Simulation summary

Calculations on InGaAu₂S₆ in P1, No. 1 with PBE (remark: doubtful: it includes the strain energy of another functional's geometry) yield a ΔH_mix relative to InAuS₃ (Cc) and GaAuS₃ (Cc) of -1.213 meV/atom.